Calculated properties

CoSi (P213), I migration by the interstitial mechanism, at rest I takes a site of Si and pushes that atom out, under 1 bar of I2, as if the solution stayed dilute and no compound formed; r2SCAN + harmonic transition-state theory (remark: not checked against measurements; the small cell strains the interstitial, raising its energy; the small cell strains the saddle, raising its energy; one saddle of the network is mostly a move of host atoms, with an assumed prefactor); log10 P (permeability in atoms/m/s, T = 100 °C): -186.6; log10 P (permeability in atoms/m/s, T = 400 °C): -96.3; log10 P (permeability in atoms/m/s, T = 800 °C): -54.3
zirconium carbide ZrC (Fm-3m), interstitial B (B<sub>i</sub>) diffusion, P_B<sub>2</sub>H<sub>6</sub> = P_H<sub>2</sub> = 1 bar, hypothetical dilute solution with compound formation suppressed; r2SCAN + harmonic transition-state theory (remark: not checked against measurements); log10 P (permeability in atoms/m/s, T = 100 °C): -11.2; log10 P (permeability in atoms/m/s, T = 400 °C): 6.1; log10 P (permeability in atoms/m/s, T = 800 °C): 14.2
Ti (P6<sub>3</sub>/mmc), interstitial Cl (Cl<sub>i</sub>) diffusion, along the fastest axis, parallel to the (001) plane, HCl and H<sub>2</sub> partial pressures of 1 bar each, dilute-solution approximation, compound formation neglected; r2SCAN + harmonic transition-state theory (remark: not checked against measurements); log10 P (permeability in atoms/m/s, T = 100 °C): -4.1; log10 P (permeability in atoms/m/s, T = 400 °C): 5.3; log10 P (permeability in atoms/m/s, T = 800 °C): 9.7
zirconium boride ZrB<sub>2</sub> (P6/mmm), interstitial F (F<sub>i</sub>) diffusion, along the fastest axis, parallel to the (001) plane, HF and H<sub>2</sub> partial pressures of 1 bar each, dilute-solution approximation, compound formation neglected; PBEsol + harmonic transition-state theory on rescaled r2SCAN geometries and vibrations (remark: not checked against measurements); log10 P (permeability in atoms/m/s, T = 100 °C): -75.9; log10 P (permeability in atoms/m/s, T = 400 °C): -34.4; log10 P (permeability in atoms/m/s, T = 800 °C): -15.0
TaN (P-6m2), S migration by the interstitial mechanism, at rest S takes a site of N and pushes that atom out, in the fastest direction, within the (001) plane, under 1 bar of S2, as if the solution stayed dilute and no compound formed; RPBE + harmonic transition-state theory on rescaled r2SCAN geometries and vibrations (remark: not checked against measurements; the small cell strains the interstitial, raising its energy; the small cell strains the saddle, raising its energy; a lower path may have been missed); log10 P (permeability in atoms/m/s, T = 100 °C): -124.6; log10 P (permeability in atoms/m/s, T = 400 °C): -61.4; log10 P (permeability in atoms/m/s, T = 800 °C): -32.1
W (Pm-3n), interstitial Cl (Cl<sub>i</sub>) diffusion, P_Cl<sub>2</sub> = 1 bar, hypothetical dilute solution with compound formation suppressed; r2SCAN + harmonic transition-state theory (remark: not checked against measurements); log10 P (permeability in atoms/m/s, T = 100 °C): -82.4; log10 P (permeability in atoms/m/s, T = 400 °C): -37.8; log10 P (permeability in atoms/m/s, T = 800 °C): -17.1
molybdenum silicide MoSi<sub>2</sub> (I4/mmm), interstitial H (H<sub>i</sub>) diffusion, without tunneling correction, along the fastest diffusion direction, parallel to the (001) plane, p(H<sub>2</sub>) = 1 bar, dilute-solution approximation, compound formation ignored; PBEsol + harmonic transition-state theory on rescaled r2SCAN geometries and vibrations (remark: not checked against measurements); log10 P (permeability in atoms/m/s, T = 100 °C): -0.3; log10 P (permeability in atoms/m/s, T = 400 °C): 8.5; log10 P (permeability in atoms/m/s, T = 800 °C): 12.5